First-principles data

DFT-r2SCAN gives an In atom (bonded to 6 O; to 5 O without the defect; 3.84 Å from the defect) at an O vacancy holding two H (charge 0; as two H on metals; the missing O was bonded to 2 In and 1 Ga; nearest metals Ga at 1.8 Å, In at 2.3 Å, Zn at 2.8 Å, In at 2.9 Å and Zn at 3.5 Å) in melt-quenched amorphous InGaZnO4 (quench rate 270 K/ps) (remark: such values missed their lab check, which had only other elements; a learned potential made the glass; includes a lasting rearrangement of the glass) a C_Q (e²qQ/h) of ¹¹⁵In of 196 MHz and an asymmetry parameter η of the electric field gradient tensor of 0.76.